Simulation summary

crystal, case, method, remark, (+1/0) charge transition level above the VBM of monolayer WSe₂ [eV]
Se vacancy with added F near the interface of amorphous HfO2 on monolayer WSe2, 1.6 Å from interface 1 in monolayer WSe₂, HSE06+D3(BJ), one site in one model; a metastable level; this method missed its lab check, 0.80